## α-cristobalite SiO2(101) with a single-silanol density of 4.9 nm⁻², band of the Si-O stretch of OH bonded to Si (mixed with the bend of OH bonded to Si; motion of the slab's own bonds; the lower in wavenumber of 2 such; one mode per cell) at the reacting site after the step O-HfCl3* + iPrOH → O-HfCl2(OiPr)* + HCl (earlier: HfCl4 binds at O-H and loses Cl as HCl), 1.6 nm² cell
DFT-PBEsol results
remark: not checked against measurements; another conformer than in r2SCAN+rVV10; the product may have lower forms
infrared band strength per cell for out-of-plane polarisation: 62 km/mol

## amorphous InGaZnO4 with 6.9 OH/nm², band of the symmetric Sn-C stretch of CH3 bonded to Sn (one mode per cell) at the reacting site before the step O-SnMe3* + H2O → O-SnMe2(OH)* + CH4 (earlier: SnMe4 binds at O-H and loses Me as CH4), 1.2 nm² cell
DFT-PBEsol results
remark: not checked against measurements; one small patch, and a learned potential made the glass; rough, from few k-points
in-plane IR intensity per cell (x + y): 13 km/mol

## Si(100)-(2×1), with one OH and one H on each dimer, and every OH on the same side of the row, band of the antisymmetric Mo-O stretch of O bonded to Mo and Si (mixed with the Si-O stretch of O bonded to Mo and Si; one mode per cell) at the reacting site after the step O-H* + O-MoO2Cl* → (O)2MoO2* + HCl (earlier: MoO2Cl2 binds at O-H and loses Cl as HCl), 1.2 nm² cell
DFT-PBEsol results
remark: not checked against measurements; the product may have lower forms; rough, from few k-points
in-plane IR intensity per cell (x + y): 170 km/mol